Computed values

Task: estimate the HSE06-D3(BJ)//r2SCAN+rVV10 result for the etch step (*O)2SiF(OH) + HF(g) + HF(g) → (*O)SiF2(OH) + *OH + HF(g) (HF breaking the Si-O back bond, with a second HF as the proton's relay) on α-quartz SiO2(0001) with 9.7 Q2 silanols (OH groups) per nm² (cell area 1.44 nm²) (remark: r2SCAN+rVV10 missed its lab check on barriers; a higher saddle may lie on the way; the saddle may be that of another motion).
Answer: transition-state energy vs. reactants at infinite separation 0.78 eV

Task: estimate the rev-vdW-DF2 on r2SCAN+rVV10 geometries result for the reaction La-O + H2S → La-SH + H-O of one molecule with one La-O bond in glassy La2Si2O7 (one representative bond of length 2.43 Å between the attacked La (bound to 6 O) and the departing O (bound to 1 Si and 2 La, at 116° and 136° to the bond)) (remark: barely checked against measurements; a learned potential made the glass; other bonds change too; probably about 0.2 eV too low, to judge by coupled cluster on molecules; the search is unsure in glasses with a metal; the attacked bond doesn't fully break; a higher saddle may lie on the way).
Answer: barrier height ΔE‡ relative to the infinitely separated molecule and glass 1.54 eV and activation energy Ea from the lowest-energy pre-reaction state at the bond 0.69 eV

Task: estimate the PBE0-D3(BJ) on r2SCAN+rVV10 geometries result for the reaction Si-O + HCl → Si-Cl + H-O of one molecule with one Si-O bond in amorphous Si40O70 cell representing SiOₓ at x = 1.75 (min. found across such bonds) (remark: barely checked against measurements; the glass is a bond-switching model; probably about 0.2 eV too low, to judge by coupled cluster on molecules).
Answer: barrier height ΔE‡ relative to the infinitely separated molecule and glass 0.28 eV

Q: What does r2SCAN+rVV10 give for the reaction Ge-Se + HBr → Ge-Br + H-Se of one molecule with one Ge-Se bond in glassy GeSe2 (one site chosen for a low-lying TS, d(Ge–Se) = 2.39 Å, ∠Ge–Se–Ge = 103°, 4 Se on the attacked Ge, 2 Ge on the leaving Se) (remark: barely checked against measurements; a learned potential made the glass; probably about 0.2 eV too low, to judge by coupled cluster on molecules; the highest of 3 saddles; a higher saddle may lie on the way; counted from a lower form of the glass)?
A: The barrier height ΔE‡ relative to the infinitely separated molecule and glass is 0.19 eV.

Task: estimate the rev-vdW-DF2 on r2SCAN+rVV10 geometries result for the reaction Si-O + HBr → Si-Br + H-O of one molecule with one Si-O bond in amorphous SiOCN with 11 at.% H (Si40O40N18C10H14 model) (at a typical Si–O–Si linkage of 120°, breaking bond 1.62 Å, target Si bonded to 3 O and 1 N, leaving O to 2 Si) (remark: barely checked against measurements; the glass is a bond-switching model; probably about 0.2 eV too low, to judge by coupled cluster on molecules; the highest of 2 saddles; the attacked bond doesn't fully break; the search may have missed a lower form).
Answer: barrier height ΔE‡ relative to the infinitely separated molecule and glass 2.45 eV and activation energy Ea from the lowest-energy pre-reaction state at the bond 2.89 eV

Q: What does rev-vdW-DF2 on r2SCAN+rVV10 geometries give for the reaction Si-O + H2S → Si-SH + H-O of one molecule with one Si-O bond in phosphosilicate glass with one P to eight Si (modelled as Si32P4O74) (at one 1.62 Å bond picked as typical, with the attacked Si bonded to 4 O, and the leaving O to 2 Si at an angle of 148° to the bond) (remark: barely checked against measurements; the glass is a bond-switching model; probably about 0.2 eV too low, to judge by coupled cluster on molecules)?
A: The barrier height ΔE‡ relative to the infinitely separated molecule and glass is 2.16 eV and the activation energy Ea from the lowest-energy pre-reaction state at the bond is 1.37 eV.

Q: What does rev-vdW-DF2 on r2SCAN+rVV10 geometries give for the reaction Si-Si + H2S → Si-SH + H-Si of one molecule with one Si-Si bond in H12Si108 model of a-Si:H with 10% H (mean value for 3 representative bonds) (remark: barely checked against measurements; a learned potential made the glass; some cells of the glass have a lower form; probably about 0.2 eV too low, to judge by coupled cluster on molecules; many such bonds gave no path; at some sites the attacked bond doesn't fully break)?
A: The barrier height ΔE‡ relative to the infinitely separated molecule and glass is 1.79 eV.

Q: What does r2SCAN+rVV10 give for the reaction Si-C + HCl → Si-Cl + H-C of one molecule with one Si-C bond in hydrogenated amorphous silicon carbide (a-SiC:H, 42 at.% H, Si40C44H60 cell) (mean value for 3 representative bonds) (remark: barely checked against measurements; the glass is a bond-switching model; probably about 0.2 eV too low, to judge by coupled cluster on molecules; many such bonds gave no path; at some sites a higher saddle may lie on the way)?
A: The barrier height ΔE‡ relative to the infinitely separated molecule and glass is 2.59 eV and the activation energy Ea from the lowest-energy pre-reaction state at the bond is 1.68 eV.

Q: What does r2SCAN+rVV10 give for the reaction Si-O + H2S → Si-SH + H-O of one molecule with one Si-O bond in glassy HfSiO4 (single typical site, bond length 1.66 Å, target Si coordination: 4 O, leaving O coordination: 1 Si and 2 Hf, angles to the bond at O: 100°, 101°) (remark: barely checked against measurements; a learned potential made the glass; probably about 0.2 eV too low, to judge by coupled cluster on molecules; the search is unsure in glasses with a metal; leaves out any barrier to the bond's final parting; a higher saddle may lie on the way)?
A: The barrier height ΔE‡ relative to the infinitely separated molecule and glass is 2.01 eV and the activation energy Ea from the lowest-energy pre-reaction state at the bond is 1.97 eV.

Task: estimate the rev-vdW-DF2 on r2SCAN+rVV10 geometries result for the reaction Ta-O + H2S → Ta-SH + H-O of one molecule with one Ta-O bond in glassy Ta2O5 (min. found across such bonds) (remark: barely checked against measurements; a learned potential made the glass; probably about 0.2 eV too low, to judge by coupled cluster on molecules; the search is unsure in glasses with a metal; not counting bonds whose product is barely a minimum; the attacked bond doesn't fully break; a higher saddle may lie on the way).
Answer: barrier height ΔE‡ relative to the infinitely separated molecule and glass 0.87 eV

Q: What does r2SCAN on r2SCAN+rVV10 geometries give for the reaction Si-Si + HCl → Si-Cl + H-Si of one molecule with one Si-Si bond in amorphous Si44O66 cell representing SiOₓ at x = 1.5 (for one 2.37 Å bond taken as typical, between an attacked Si with 3 O and 1 Si nearest neighbours and a leaving Si with 2 O and 2 Si at 99°, 109° and 117° to the bond) (remark: barely checked against measurements; the glass is a bond-switching model; other bonds change too; probably about 0.2 eV too low, to judge by coupled cluster on molecules)?
A: The barrier height ΔE‡ relative to the infinitely separated molecule and glass is 2.18 eV and the activation energy Ea from the lowest-energy pre-reaction state at the bond is 1.07 eV.

Q: What does r2SCAN on r2SCAN+rVV10 geometries give for the reaction Si-CH3 + H2S → Si-SH + CH4 of one molecule with one Si-CH3 bond in Si30C10O55H30 supercell representing OSG (SiCOH) with 1 terminal methyl per 3 Si (min. found across such bonds) (remark: barely checked against measurements; the glass is a bond-switching model; probably about 0.2 eV too low, to judge by coupled cluster on molecules)?
A: The barrier height ΔE‡ relative to the infinitely separated molecule and glass is 2.24 eV.

Q: What does r2SCAN+rVV10 give for the reaction Al-O + HBr → Al-Br + H-O of one molecule with one Al-O bond in glassy Al2SiO5 (one site picked for a low TS, d(Al–O) = 2.09 Å, CN(attacked Al) = 5 O, CN(leaving O) = 1 Si + 2 Al, angles to the bond at O = 92°, 132°) (remark: barely checked against measurements; a learned potential made the glass; probably about 0.2 eV too low, to judge by coupled cluster on molecules; the search is unsure in glasses with a metal)?
A: The barrier height ΔE‡ relative to the infinitely separated molecule and glass is 0.12 eV and the activation energy Ea from the lowest-energy pre-reaction state at the bond is 0.74 eV.

Task: estimate the PBE0-D3(BJ) on r2SCAN+rVV10 geometries result for the reaction Si-N + HBr → Si-Br + H-N of one molecule with one Si-N bond in Si-rich hydrogenated amorphous silicon nitride (a-SiN:H, 13 at.% H, Si52N56H16 supercell) (for one typical Si–N bond of length 1.75 Å, Si bound to 1 H and 3 N, departing N bound to 3 Si, Si–N–Si angles of 108° and 133° to this bond) (remark: barely checked against measurements; the glass is a bond-switching model; probably about 0.2 eV too low, to judge by coupled cluster on molecules; the highest of 2 saddles).
Answer: barrier height ΔE‡ relative to the infinitely separated molecule and glass 2.03 eV and activation energy Ea from the lowest-energy pre-reaction state at the bond 0.60 eV

Q: What does rev-vdW-DF2 on r2SCAN+rVV10 geometries give for the reaction Ge-Se + CH3OH → Ge-OCH3 + H-Se of one molecule with one Ge-Se bond in glassy GeSe (mean value for 3 representative bonds) (remark: barely checked against measurements; a learned potential made the glass; probably about 0.2 eV too low, to judge by coupled cluster on molecules; many such bonds gave no path; at some sites a higher saddle may lie on the way; at some sites it includes a lasting rearrangement of the glass)?
A: The barrier height ΔE‡ relative to the infinitely separated molecule and glass is 2.20 eV.

Q: What does r2SCAN+rVV10 give for the reaction Si-O + H2S → Si-SH + H-O of one molecule with one Si-O bond in Si28B6P4O75 glass (a borophosphosilicate with Si, B and P in the atomic proportions 14:3:2) (scission of a representative 1.62 Å bond, with 4 O around the attacked silicon and 2 Si subtending 136° at the leaving oxygen) (remark: barely checked against measurements; the glass is a bond-switching model; probably about 0.2 eV too low, to judge by coupled cluster on molecules)?
A: The barrier height ΔE‡ relative to the infinitely separated molecule and glass is 2.25 eV and the activation energy Ea from the lowest-energy pre-reaction state at the bond is 1.75 eV.

Task: estimate the r2SCAN+rVV10 result for the reaction Al-O + NH3 → Al-NH2 + H-O of one molecule with one Al-O bond in glassy LaAlO3 (at one 1.78 Å bond picked for a low transition state and for a low product, with the attacked Al bonded to 4 O, and the leaving O to 3 Al and 1 La at angles of 91°, 92° and 175° to the bond) (remark: barely checked against measurements; a learned potential made the glass; other bonds change too; probably about 0.2 eV too low, to judge by coupled cluster on molecules; the search is unsure in glasses with a metal).
Answer: barrier height ΔE‡ relative to the infinitely separated molecule and glass -0.03 eV and activation energy Ea from the lowest-energy pre-reaction state at the bond 0.88 eV

Q: What does r2SCAN on r2SCAN+rVV10 geometries give for the reaction Ge-S + NH3 → Ge-NH2 + H-S of one molecule with one Ge-S bond in glassy GeS2 (one site chosen for a low-lying TS, d(Ge–S) = 2.14 Å, ∠Ge–S–Ge = 100°, 3 S on the attacked Ge, 2 Ge on the leaving S) (remark: barely checked against measurements; a learned potential made the glass; probably about 0.2 eV too low, to judge by coupled cluster on molecules; the attacked bond doesn't fully break)?
A: The barrier height ΔE‡ relative to the infinitely separated molecule and glass is -0.06 eV and the activation energy Ea from the lowest-energy pre-reaction state at the bond is 1.67 eV.

Q: What does r2SCAN+rVV10 give for the etch step (*Si)2(*SiCl)SiCl + Br(g) → Si-Br-Si, with the radical bridging the two atoms whose bond has parted (Br• breaking the Si-Si dimer bond) on mono-Cl-terminated Si(100)-(2×1) (one Cl bonded to each dimer atom) (cell area 1.18 nm²) (remark: this method missed its lab check on barriers; a barrierless path may exist; other bonds change too; semilocal DFT tends to lower or remove radicals' barriers; the path was followed in a higher electronic state; the saddle covers only part of the step; without the halogen atom's spin-orbit coupling)?
A: The transition-state energy vs. reactants at infinite separation is -0.11 eV.

Q: What does r2SCAN on r2SCAN+rVV10 geometries give for the reaction Si-N + CH3OH → Si-OCH3 + H-N of one molecule with one Si-N bond in glassy Si2N2O (for one typical Si–N bond of length 1.69 Å, Si bound to 1 O and 3 N, departing N bound to 3 Si, Si–N–Si angles of 90° and 156° to this bond) (remark: barely checked against measurements; a learned potential made the glass; probably about 0.2 eV too low, to judge by coupled cluster on molecules; the attacked bond doesn't fully break)?
A: The barrier height ΔE‡ relative to the infinitely separated molecule and glass is 3.72 eV.

Task: estimate the r2SCAN+rVV10 result for the reaction Sn-O + NH3 → Sn-NH2 + H-O of one molecule with one Sn-O bond in glassy SnO2 (a single typical 2.06 Å bond between the attacked Sn (bound to 5 O) and the leaving O (bound to 3 Sn, angles to the bond 119° and 131°)) (remark: barely checked against measurements; a learned potential made the glass; other bonds change too; probably about 0.2 eV too low, to judge by coupled cluster on molecules; the search is unsure in glasses with a metal).
Answer: barrier height ΔE‡ relative to the infinitely separated molecule and glass 2.66 eV and activation energy Ea from the lowest-energy pre-reaction state at the bond 0.74 eV

Q: What does r2SCAN on r2SCAN+rVV10 geometries give for the reaction Ge-O + HCl → Ge-Cl + H-O of one molecule with one Ge-O bond in amorphous GeO2 (at one 1.74 Å bond picked as typical, with the attacked Ge bonded to 4 O, and the leaving O to 2 Ge at an angle of 127° to the bond) (remark: barely checked against measurements; a learned potential made the glass; other bonds change too; probably about 0.2 eV too low, to judge by coupled cluster on molecules; the attacked bond doesn't fully break; a higher saddle may lie on the way)?
A: The barrier height ΔE‡ relative to the infinitely separated molecule and glass is 0.87 eV and the activation energy Ea from the lowest-energy pre-reaction state at the bond is 1.07 eV.

Task: estimate the r2SCAN on r2SCAN+rVV10 geometries result for the reaction Zr-O + CH3OH → Zr-OCH3 + H-O of one molecule with one Zr-O bond in glassy ZrO2 (one bond chosen for a low-lying TS, d(Zr–O) = 2.02 Å, ∠Zr–O–Zr = 130° and 132° from this bond, 6 O on the attacked Zr, 3 Zr on the leaving O) (remark: barely checked against measurements; a learned potential made the glass; other bonds change too; probably about 0.2 eV too low, to judge by coupled cluster on molecules; the search is unsure in glasses with a metal; the attacked bond doesn't fully break).
Answer: barrier height ΔE‡ relative to the infinitely separated molecule and glass 1.59 eV and activation energy Ea from the lowest-energy pre-reaction state at the bond 0.73 eV

Task: estimate the r2SCAN+rVV10 result for the reaction Zn-O + H2 → Zn-H + H-O of one molecule with one Zn-O bond in glassy Zn2SiO4 (bond length 2.01 Å, site chosen for a low product, attacked atom Zn (5 O), leaving atom O (1 Si, 2 Zn, at 95° and 140° to the bond)) (remark: barely checked against measurements; a learned potential made the glass; other bonds change too; probably about 0.2 eV too low, to judge by coupled cluster on molecules; the search is unsure in glasses with a metal; reducing the cations instead may be far more favourable).
Answer: barrier height ΔE‡ relative to the infinitely separated molecule and glass 1.02 eV and activation energy Ea from the lowest-energy pre-reaction state at the bond 1.15 eV

Q: What does r2SCAN+rVV10 give for the reaction Ga-O + NH3 → Ga-NH2 + H-O of one molecule with one Ga-O bond in glassy InGaZnO4 (single typical site, bond length 1.84 Å, target Ga coordination: 4 O, leaving O coordination: 2 Ga and 1 Zn, angles to the bond at O: 115°, 122°) (remark: barely checked against measurements; a learned potential made the glass; other bonds change too; probably about 0.2 eV too low, to judge by coupled cluster on molecules; the search is unsure in glasses with a metal; the attacked bond doesn't fully break; includes a lasting rearrangement of the glass)?
A: The barrier height ΔE‡ relative to the infinitely separated molecule and glass is 1.94 eV.

Task: estimate the r2SCAN on r2SCAN+rVV10 geometries result for the reaction Si-O + H2 → Si-H + H-O of one molecule with one Si-O bond in glassy Si4O5N2 (at a typical Si–O–Si linkage of 152°, breaking bond 1.63 Å, target Si bonded to 2 O and 2 N, leaving O to 2 Si) (remark: barely checked against measurements; a learned potential made the glass; probably about 0.2 eV too low, to judge by coupled cluster on molecules; the highest of 2 saddles).
Answer: barrier height ΔE‡ relative to the infinitely separated molecule and glass 2.83 eV and activation energy Ea from the lowest-energy pre-reaction state at the bond 2.88 eV

Task: estimate the PBE0-D3(BJ) on r2SCAN+rVV10 geometries result for the reaction Si-O + CH3OH → Si-OCH3 + H-O of one molecule with one Si-O bond in Si36O75H6 model of amorphous SiO2 with a 1:6 OH-to-Si ratio (site selected for a low-lying product state, Si–O distance 1.61 Å, first shell of 4 O for the attacked Si and 2 Si for the leaving O, Si–O–Si = 141°) (remark: barely checked against measurements; the glass is a bond-switching model; probably about 0.2 eV too low, to judge by coupled cluster on molecules).
Answer: barrier height ΔE‡ relative to the infinitely separated molecule and glass 0.63 eV and activation energy Ea from the lowest-energy pre-reaction state at the bond 0.86 eV

Q: What does r2SCAN+rVV10 give for the reaction Si-C + HBr → Si-Br + H-C of one molecule with one Si-C bond in amorphous organosilica (SiCOH) with a quarter of its siloxane linkages replaced by Si-CH2-Si (represented by Si32C16O48H32) (min. found across such bonds) (remark: barely checked against measurements; the glass is a bond-switching model; probably about 0.2 eV too low, to judge by coupled cluster on molecules)?
A: The barrier height ΔE‡ relative to the infinitely separated molecule and glass is 0.88 eV.

Task: estimate the r2SCAN+rVV10 result for the reaction Si-O + HBr → Si-Br + H-O of one molecule with one Si-O bond in fluorinated silica glass (SiOF) at 7 at.% F (simulated as Si36F8O68) (mean value for 3 representative bonds) (remark: barely checked against measurements; the glass is a bond-switching model; probably about 0.2 eV too low, to judge by coupled cluster on molecules; at some sites the attacked bond doesn't fully break).
Answer: barrier height ΔE‡ relative to the infinitely separated molecule and glass 1.66 eV and activation energy Ea from the lowest-energy pre-reaction state at the bond 1.94 eV

Q: What does r2SCAN on r2SCAN+rVV10 geometries give for the reaction W-O + HF → W-F + H-O of one molecule with one W-O bond in amorphous WO3 (at one 1.69 Å bond picked as typical, with the attacked W bonded to 6 O, and the leaving O to 1 W) (remark: barely checked against measurements; a learned potential made the glass; its cells are open ones, with large voids; probably about 0.2 eV too low, to judge by coupled cluster on molecules; the search is unsure in glasses with a metal; the attacked bond doesn't fully break)?
A: The barrier height ΔE‡ relative to the infinitely separated molecule and glass is 0.70 eV and the activation energy Ea from the lowest-energy pre-reaction state at the bond is 1.05 eV.

Q: What does r2SCAN on r2SCAN+rVV10 geometries give for the reaction Hf-N + H2 → Hf-H + H-N of one molecule with one Hf-N bond in amorphous Hf2Si2O5N2 (lowest found in a search over such bonds) (remark: barely checked against measurements; a learned potential made the glass; probably about 0.2 eV too low, to judge by coupled cluster on molecules; the search is unsure in glasses with a metal; not counting bonds whose product is barely a minimum; the attacked bond doesn't fully break)?
A: The barrier height ΔE‡ relative to the infinitely separated molecule and glass is 0.61 eV.

Q: What does r2SCAN+rVV10 give for the reaction Si-C + H2 → Si-H + H-C of one molecule with one Si-C bond in hydrogenated amorphous silicon carbonitride (SiCN:H) with 21% H (modelled as Si46N32C26H28) (at one 1.96 Å bond picked as typical, with the attacked Si bonded to 3 N and 1 C, and the leaving C to 4 Si at angles of 111°, 122° and 127° to the bond) (remark: barely checked against measurements; the glass is a bond-switching model; other bonds change too; this glass's gap and easiest reactions may be those of defects; probably about 0.2 eV too low, to judge by coupled cluster on molecules)?
A: The barrier height ΔE‡ relative to the infinitely separated molecule and glass is 2.49 eV and the activation energy Ea from the lowest-energy pre-reaction state at the bond is 2.39 eV.